Calculated properties

Task: estimate the optB88-vdW//rev-vdW-DF2 result for the bond scission of adsorbed CH2NH2 that gives CH2NH* and H* on ruthenium (10-15) (remark: not checked against measurements).
Answer: reaction energy (each species adsorbed separately) -0.26 eV

Task: estimate the r²SCAN+rVV10 result for the reaction SiH2(g) + H* → SiH3* (insertion in a surface bond) at a surface C atom on H-saturated 4H-SiC(000-1) (A = 0.98 nm² per surface cell) (remark: not checked against measurements; a structure isn't fully relaxed).
Answer: adsorption energy before reaction (negative if bound) -0.49 eV and reaction energy (from the separated reactants to the product) -3.01 eV

Q: What does harmonic transition-state theory on optB88-vdW//rev-vdW-DF2 give for Al(C2H5)(CH3)* decomposition to Al(C2H5)* + CH3* on an Al-terminated γ-TiAl(110) slab (remark: the same calculation in rev-vdW-DF2 missed its lab check on barriers; no saddle, as the path falls straight to the products; a reactant or product has no intact minimum)?
A: The log10 of the backward rate constant in s⁻¹ (300 °C, per site at unit coverages) is 11.0.

Q: What does rev-vdW-DF2//r²SCAN+rVV10 give for the reaction [C2H5O]* + HfCl4 → Cl* + [C2H5O]HfCl3 at a full inhibitor layer of ethanol (bound by EtOH + OH* → C2H5O* + H2O; 5.9 per nm²) on OH-terminated amorphous HfO2 (6.7 OH nm⁻²) (A = 1.19 nm² per cell) (remark: not checked against measurements; in the adsorbed product the ligand only bridges to the surface; one patch of a glass that a learned potential made)?
A: The reaction energy (from the separated reactants to the adsorbed products) is -0.74 eV.

Q: What does ωB97M-V//ωB97X-D3(BJ) give for the gas-phase oxidative addition Co(CO)3 + SiH2Cl2 → CoH(SiHCl2)(CO)3 (remark: this method missed its lab check on transition metals' reaction enthalpies; the bond is only partly broken in the product)?
A: The reaction enthalpy at 298 K is -62.4 kJ/mol, the Gibbs energy of reaction at 100 °C and 1 bar is -2.4 kJ/mol, the Gibbs energy of reaction at 200 °C and 1 bar is 14.5 kJ/mol, the Gibbs energy of reaction at 300 °C and 1 bar is 31.2 kJ/mol and the Gibbs energy of reaction at 400 °C and 1 bar is 47.9 kJ/mol.

Task: estimate the r2SCAN result for a Zn atom (bonded to 5 O at 1.98 to 2.46 Å) in amorphous In-Zn oxide (In:Zn = 1:3) (defect-free, quenched sample 1) (remark: such values missed their lab check; a learned potential made the glass).
Answer: quadrupole coupling C_Q of ⁶⁷Zn 9.9 MHz and field-gradient asymmetry η 0.51

Task: estimate the HSE06 result for the complex formed by the N vacancy and a substitutional Fe impurity at the Ga site (V_N–Fe_Ga) in wurtzite gallium mononitride [P6_3mc] (charge +2, spin 2, about Cs symmetry, nucleus: Ga with 4 N at 1.94 to 1.96 Å, 3.2 Å from the atom with the most spin, mean of 2 alike) (remark: the isotropic part lacks core polarization).
Answer: isotropic ⁶⁹Ga hyperfine coupling a 12.6 MHz and axial ⁶⁹Ga hyperfine coupling b (A∥ = a + 2b) 1.31 MHz

Task: estimate the r2SCAN result for an In atom (bonded to 6 O; 3.74 Å from the defect) at interstitial H (charge -1; as a hydroxyl; nearest metals Zn at 2.3 Å, Ga at 2.4 Å, In at 2.6 Å, In at 2.6 Å and In at 2.9 Å) in amorphous InGaZnO_x (In/Ga/Zn molar ratio 10/1/1) (remark: not checked against measurements; a learned potential made the glass; it may ionize in a larger cell; metals trap two of the electrons, and in HSE06 such forms are almost never as stable as charge +1; includes a lasting rearrangement of the glass; without the cell's charged background, about 0.2 eV higher per unit of positive charge; with the core hole its sign may differ).
Answer: initial-state In 1s binding-energy shift (relative to its element's mean in the defect-free film) -0.33 eV and initial-state In 1s binding-energy shift (relative to the same atom without the defect) 0.19 eV

Task: estimate the a mean-field microkinetic model on rev-vdW-DF2 (worse than guessing on published processes) result for thermal ALD of Ni2Si on Ni-terminated δ-Ni2Si(100) (axes b < a < c) from NiCp(NO), then SiH3N(CH3)2 (doses: 10 Pa for 2 s then 100 Pa for 10 s, with 5 s purges) (remark: this model missed its lab check; the precursor already loosens a ligand as it lands; the model has no sink for the precursor's carbon, so any that stays limits growth; saturation is unsure, as dense layers rebuild the surface; no growth of Ni2Si, with solid C favoured; that may be false, as this functional puts deposition too far uphill; a gap in growth may be false, as a full layer can jam in the model).
Answer: net Ni growth per cycle (200 °C) 0.00 atoms/nm², net Si growth per cycle (200 °C) 0.00 atoms/nm², net Ni growth per cycle (400 °C) 0.00 atoms/nm² and net Si growth per cycle (400 °C) 0.00 atoms/nm²

Q: What does r2SCAN give for Zn interstitial in a-TaC (inserted into the largest voids, then relaxed, average over sites) (remark: not checked against measurements; a learned potential made the glass; the glass settled further at some sites)?
A: The solution energy (against bulk Zn) is 0.29 eV.

Q: What does r²SCAN+rVV10 give for an unsupported 8-cation-layer ZrO2 (-101) slab cleaved from the monoclinic P21/c phase (H2O adsorbed on both faces, 3 per 35 Å² on each) (remark: not checked against measurements; sensitive to the arrangement of H)?
A: The magnitude of the difference between its faces' vacuum levels is 0.00 eV and the change in ionisation energy from the bare film (from the bulk band edge, mean of both faces) is -0.27 eV.

Task: estimate the transition-state theory on rev-vdW-DF2//r²SCAN+rVV10 result for the reaction [CH3O]* + RuCp2 → C5H5* + [CH3O]Ru(C5H5)* (RuCp2 = bis(cyclopentadienyl)ruthenium) at a full inhibitor layer of trimethoxy(propyl)silane (bound by Si(nPr)(OMe)3 → SiC5H13O2* + CH3O*; 1.7 per nm²), less one molecule per cell, on bare TiN(100) surface (supercell area 1.78 nm², p_gas = 10 Pa) (remark: not checked against measurements; from a constrained structure, not a true saddle; the constraint may raise the top; with estimated vibrations).
Answer: log10 of the net rate per site in s⁻¹, ignoring competing reactions (150 °C) -34.7, log10 of the net rate per site in s⁻¹, ignoring competing reactions (250 °C) -28.0 and log10 of the net rate per site in s⁻¹, ignoring competing reactions (350 °C) -23.4

Task: estimate the r2SCAN result for an O atom (bonded to 4 In; 2.91 Å from the defect) at an O vacancy (charge 0; the missing O was bonded to 3 In and 1 Ga; nearest metals Ga at 1.6 Å, In at 1.8 Å, In at 2.4 Å, In at 2.7 Å and In at 3.4 Å) in amorphous In-Ga-Zn oxide (In:Ga:Zn = 3:1:1) (remark: not checked against measurements; a learned potential made the glass; with the core hole its sign may differ).
Answer: initial-state O 1s binding-energy shift (relative to its element's mean in the defect-free film) 0.42 eV and initial-state O 1s binding-energy shift (relative to the same atom without the defect) 0.03 eV

Q: What does a collision-limit estimate on CCSD(T)//PBE0-D3(BJ) give for the gas-phase reaction YCl2(OiPr) → YCl2 + OiPr (remark: not checked against measurements)?
A: The log10 of an upper bound on the high-pressure rate constant in s⁻¹ (200 °C) is -37.5, the log10 of an upper bound on the high-pressure rate constant in s⁻¹ (300 °C) is -27.7 and the log10 of an upper bound on the high-pressure rate constant in s⁻¹ (400 °C) is -20.8.

Task: estimate the HSE06 ΔSCF on r²SCAN geometries result for an O atom (neighbours Ga at 1.81 Å (which has 3 O), Ga at 1.90 Å (4 O), Zn at 2.09 Å (4 O); 2.7 Å from the defect) at an O vacancy (charge +2; the missing O was bonded to 2 Ga and 1 Zn; nearest metals Ga at 2.3 Å, Zn at 2.7 Å, Ga at 3.2 Å, Ga at 3.4 Å and Zn at 3.5 Å) in amorphous InGaZnO_x (In/Ga/Zn molar ratio 1/3/2) (remark: not checked against measurements; a learned potential made the glass; without the cell's charged background, about 0.2 eV higher per unit of positive charge).
Answer: core-level O 1s binding-energy shift (relative to its element's mean in the defect-free film) 0.57 eV

Q: What does B2GP-PLYP-D3(BJ)//ωB97X-D3(BJ) give for electron-impact ion-pair formation from gas-phase SiFBr2I giving SiBr2I⁺ and F⁻ (remark: not checked against measurements)?
A: The thermochemical threshold energy at 0 K is 10.29 eV.

Q: What does rev-vdW-DF2//r²SCAN+rVV10 give for Si2H6(ads) on a-InGaZnO4, OH site density 6.9 /nm² (coverage 0.86 per nm², reacted: split into SiH4 (unbound) and SiH2 (on O), 1 Si-Si and 1 Si-H bonds opened and 1 Si-H bond formed) (remark: not checked against measurements; electrons probably enter the slab's conduction band, so it's sensitive to the cell and method; one small patch, and a learned potential made the glass; the surface is metastable, as it has a lower form; other products may be lower)?
A: The reactive adsorption energy from the gas (negative if exothermic) is -1.45 eV.

Q: What does r2SCAN give for interstitial Cl in amorphous In-Ga-Zn oxide (In:Ga:Zn = 2:1:1) (at a site where it rests at charge -1 as a chloride ion, with Cl bonded to Zn at 2.33 Å, Zn at 2.60 Å, Fermi level at the conduction band minimum, against ½Cl2) (remark: a learned potential made the glass; not checked against measurements; one site in one model)?
A: The formation energy (charge -1) is -1.27 eV.

Task: estimate the r²SCAN+rVV10 result for defective TiO2 (structure type α-PbO2) with 1 O missing and 2 Ti substituted by Al in 8 f.u. (a single unstressed quasi-random cell) (remark: this method missed its lab check; these methods wrongly put other TiO2 phases below rutile; the α-PbO2-type cell's phonons weren't tested).
Answer: energy relative to the rutile phase 6.4 meV per formula unit

Task: estimate the r²SCAN+rVV10 on rescaled rev-vdW-DF2 geometries result for a substitutional P impurity at a lattice site 2.2 Å beneath the (0001) surface of Ti (remark: the same calculation in rev-vdW-DF2 missed its lab check on pure metals; magnetic, but relaxed without spin; run without spin, though it may be magnetic).
Answer: substitution energy (P taken from gaseous PH3 minus 3/2 H2, Ti returned to solid Ti) -2.10 eV and segregation energy (from the like site 4.5 Å deep, negative if this site is favored) 0.20 eV

Q: What does ωB97M-V/SMD//B3LYP-D4 give for NH3-promoted Si–C hydrolysis in water of Si(OH)3-CH3 (a cluster model of low-k organosilicate glass) (3 additional explicit H₂O, etchant at 1 mol L⁻¹, associative reaction path) (remark: this method missed its lab check)?
A: The Gibbs energy barrier at 25 °C (largest rise from the reactants or any minimum reached first) is 162.6 kJ/mol, the log10 of the Eyring rate per bond in s⁻¹ (25 °C, 1 mol/L of etchant) is -15.7 and the log10 of the second-order Eyring rate constant per bond in L mol⁻¹ s⁻¹ (25 °C, dilute limit) is -15.7.

Q: What does r2SCAN give for one excess La atom in hydrogenated a-SiN at 20 at.% H (charge +1 e, most stable site in each amorphous cell, cell-averaged) (remark: this method missed its lab check; the glass is a bond-switching model; the guest binds to a flaw of the glass in some cells)?
A: The distance from La to its nearest atom is 2.42 Å.

Q: What does r²SCAN+rVV10 give for Cr on W's site beside a vacancy of Se in free-standing monolayer 2H-WSe2 (remark: a lower bound, as the guest's own compounds aren't counted; not checked against measurements)?
A: The formation energy when neutral (W-rich, with Cr from bcc Cr) is 2.56 eV and the formation energy when neutral (Se-rich, with Cr from bcc Cr) is 1.75 eV.

Task: estimate the ωB97X-D3(BJ) result for gaseous GaH3(AsH3)⁺ (doublet, cation of: (arsine)trihydridogallium).
Answer: largest H-Ga-H angle 131 degrees

Task: estimate the optB86b-vdW on r²SCAN geometries result for vacancy-mediated Co diffusion in Ir (iridium) [Fm-3m] (substitutional on the Ir site, paired with V_Ir) (remark: not checked against measurements).
Answer: migration barrier (in all three dimensions) 2.29 eV, top of the highest hop in which the guest moves (above the lowest guest-vacancy pair) 1.50 eV and solute-vacancy binding energy (positive if they attract) -0.03 eV

Q: What does r²SCAN on HSE06 geometries give for the complex formed by a substitutional F impurity at the O site and a substitutional C impurity at the Si site (F_O–C_Si) in low quartz (silicon(IV) oxide) (charge state 0, total spin 1/2, approximate point group C1)?
A: The net spin on all the C atoms is 0.67 electrons, the net spin on all the F atoms is 0.00 electrons, the net spin on all the O atoms is 0.30 electrons and the net spin on all the Si atoms is 0.02 electrons.

Task: estimate the rev-vdW-DF2 result for the surface step cyclo[CH(SiH)CHCHCHCH]* → (Cp)* + SiH* on the Si-terminated C54-TiSi2(111) surface.
Answer: Si-C distance in the transition state (breaking bond) 2.45 Å, magnitude of the transition state's imaginary frequency (rigid slab) 176 cm-1, net Bader charge on the adsorbate in the transition state -0.40 e and zero-point correction to the forward barrier -0.03 eV

Task: estimate the optB88-vdW//rev-vdW-DF2 result for breakdown of CH2C already adsorbed on Al-terminated Al3Ti(110) into CH2* and adsorbed C (remark: not checked against measurements).
Answer: reaction energy (each species adsorbed separately) 0.58 eV

Task: estimate the transition-state theory on optB88-vdW//r²SCAN+rVV10 (no better than guessing on published processes) result for the initial uptake of tetrakis(dimethylamido)hafnium after the inhibitor (dimethylamino)trimethylsilane (100 Pa; a full layer wherever it stays) on TiN(111), with a full layer of NH in the places of the next N versus amorphous HfO2 with 6.7 OH per nm² (precursor at 10 Pa) (remark: r2SCAN+rVV10 missed its lab check on sticking probabilities; first steps on ideal surfaces, not a film's selectivity; one patch of a glass that a learned potential made; the limits are for a further step that takes 1 s or no time; this approach missed its lab check on selectivity; uptake on HfO2 is rough).
Answer: lower limit of log10 of the uptake rate on NH-covered TiN over that on HfO2 (150 °C) -5.2, lower limit of log10 of the uptake rate on NH-covered TiN over that on HfO2 (250 °C) -3.8, upper limit of log10 of the uptake rate on NH-covered TiN over that on HfO2 (150 °C) 7.7 and upper limit of log10 of the uptake rate on NH-covered TiN over that on HfO2 (250 °C) 6.5

Task: estimate the HISS result for a substitutional Mn impurity at the Ga site (Mn_Ga) in β-gallium sesquioxide [C2/m] (Ga site type: 6 × O at mean 2.00 Å, spin polarization 4 μB at q = 0 and 5 μB at q = -1) (remark: the host also self-traps holes; from an extrapolated curve; such barriers missed their lab check, and real ones can be far lower).
Answer: classical capture barrier from the configuration-coordinate curves (hole capture at charge -1) 0.85 eV

Q: What does r2SCAN give for Pb-doped Si (Fd-3m, 7.7×10²⁰ cm⁻³, 1.56 at.% substitutional Pb) (non-SOC calculation, ordered array of neutral impurities, host at its undoped r2SCAN lattice constants) (remark: not checked against measurements)?
A: The number of free carriers per dopant in the host's bands is 0.00.

Task: estimate the HSE06 on r²SCAN+rVV10 geometries result for a perovskite SrTiO3/BaZrO3 (001) superlattice (period of 2 + 2 cation planes, relaxed to zero stress, Pc symmetry) (remark: not checked against measurements).
Answer: calculated band gap 4.4 eV